Simulation summary

compound & case & method & remark & interaction energy (1.2 Å apart) [eV] & interaction energy (1.3 Å apart) [eV] \\
\hline
lithium–oxygen neutral-atom pair in isolation & lowest potential curve found, separated-atom asymptote set to zero & scalar-relativistic r²SCAN & not checked against measurements & -1.293 & -2.442 \\